First-principles data

| Compound | Symmetry | System | lab value | Theory | Remark | Result |
|---|---|---|---|---|---|---|
| SrPtSb2 | Cmmm | - | - | r2SCAN meta-GGA | without LO-TO splitting | ω_max(Γ) 184 cm^-1 |
| V4CrMo5 | Amm2 | - | - | GGA-PBEsol | - | ΔEf -0.11 eV atom⁻¹ |
| RbCrF6 | R-3 | -2.4% biaxial strain in the (0001) plane | - | LDA+U | - | maximum site-projected spin moment 1.067 μB; mean in-plane stress σ∥ (positive = tensile) -2.236 GPa |
| Ti3VCN3 | Pmm2 | - | - | PBEsol+DMFT | - | largest persistent d-electron local moment in the paramagnet 0.624 μB; instantaneous d-shell moment (maximum over sites) 1.893 μB; quasiparticle mass enhancement 1/Z 1.490 |
| Au7Cu | Fm-3m | - | - | PET-OMat-S (machine-learned potential) | - | mean atomic volume 17.3 Å^3/atom |
| Ba2Ag2S2Se | C2/m | - | - | DFT-LDA | - | effective mass of electrons 0.41 mₑ |
| In2Ga2S5Se | C2 | - | - | PBEsol+D3(BJ) | - | calculated E_gap 0.00 eV |
| MoSi3C4 | P3m1 | - | - | PBEsol+DMFT | - | calculated E_gap 0.00 eV |
| Ir5RhSi4 | C2/m | - | - | r2SCAN meta-GGA | - | electronic density of states near the Fermi level (within about 0.4 eV) 0.207 states/eV per atom; highest Γ-point phonon frequency of the simulation cell 465.5 cm^-1; alloy formation enthalpy from the P-3m1 parent compounds Ir3Si2 and Rh3Si2 -5.509 meV atom⁻¹ |
| Ba2Sr2Ag | P4/mmm | - | - | PET-OMat-S (machine-learned potential) | - | frequency of the lowest Γ-point optical mode (negative values denote imaginary frequencies) 29.63 cm^-1 |
| Hf2N2Te | Immm | - | - | GGA-PBEsol | - | mean atomic volume 18.7 Å^3/atom |
| KRbNa2Se2 | P4mm | - | - | TASK | - | effective mass of electrons 0.35 mₑ |
| Ca2In3Sn | Cm | - | - | PET-OMAD-S (machine-learned potential) | - | bulk modulus B 40 GPa |
| ZnSnP2 | P-4m2 | at 4 GPa | ZnSnP2 (chalcopyrite, I-42d): band gap = 1.45 eV (300 K, direct, undoped) | DD-RSH-CAM | - | calculated E_gap 1.40 eV |
| Ca3Cd2P4 | C2/m | - | - | PET-OMat-S (machine-learned potential) | without LO-TO splitting | ω_max(Γ) 449 cm^-1 |
| ScRu2Ga | Fm-3m | on the lattice of ScCu2Ga | - | GGA-PBEsol | - | λ 0.790; electron MFP at room temperature 2.507 nm |
| In2Ga3P2As3 | Imm2 | -2% biaxial strain in the (001) plane | - | optB88-vdW | - | E_strain 6.001 meV atom⁻¹; mean in-plane stress σ∥ (positive = tensile) -1.968 GPa |
| TiNbAs | P4/nmm | - | - | GGA-PBEsol | - | ΔEf -0.71 eV atom⁻¹ |
| CrFeCoSi | F-43m | - | - | r2SCAN meta-GGA | - | mean atomic volume 10.8 Å^3/atom |
| IrRh2Zn | I-4m2 | - | - | GGA-PBEsol | - | Debye temperature from elastic constants 398.1 K |
| VP | Pnma | - | - | r2SCAN meta-GGA | - | electronic density of states near the Fermi level (within about 0.2 eV) 0.444 states/eV per atom |
| BSi2As | I-42d | at 4.5 GPa | - | HSE06 hybrid DFT | - | volume change -3.542 % |
| NaMgIrH6 | F-43m | - | - | MACE-MPA-0 (machine-learned potential) | - | frequency of the lowest Γ-point optical mode (negative values denote imaginary frequencies) 137.8 cm^-1 |
| Ba2Sr2ZnCd | Amm2 | - | - | vdW-DF-C09 | - | mean atomic volume 36.3 Å^3/atom |